Calculated properties

formula, case, functional, electron affinity χ [eV]
WSe2, 2D slab, PBE, 3.55